Simulation summary

With hybrid DFT (HSE06), we obtain for the Mg_Al–F_O center in sapphire (aluminum(III) oxide) (charge +1, spin 1/2, about C1 symmetry, nucleus: Mg with 1 F at 1.93 Å and 5 O at 1.93 to 2.22 Å, part of the defect, 2.22 Å from the atom with the most spin) (remark: HSE06, which gave the structure, may spread the hole too far; the isotropic part lacks core polarization) an isotropic hyperfine constant a(²⁵Mg) of 2.48 MHz and a b(²⁵Mg) = (A∥ − a)/2 of -0.55 MHz.
Calculations on Mg on Al's site next to a vacancy of Al in wurtzite AlN (P63mc) (charge -1, spin 3/2, about Cs symmetry, nucleus: Mg with 4 N at 2.00 to 2.03 Å, part of the defect, 2.02 Å from the atom with the most spin) with DD-PBE0 on HSE06 geometries (remark: the isotropic part lacks core polarization) yield an isotropic hyperfine constant a(²⁵Mg) of 0.96 MHz and a b(²⁵Mg) = (A∥ − a)/2 of -0.15 MHz.
With r2SCAN on HSE06 geometries, we obtain for the N_O–B_Mg center in magnesium monoxide (Fm-3m) (charge -1, spin 1/2, about Cs symmetry, nucleus: Mg with 5 O at 2.02 to 2.15 Å, 1 N at 2.09 Å and 1 B at 2.38 Å, 2.38 Å from the atom with the most spin) (remark: this charge is never the stable one; the isotropic part lacks core polarization) an isotropic hyperfine constant a(²⁵Mg) of -5.83 MHz and a b(²⁵Mg) = (A∥ − a)/2 of -0.13 MHz.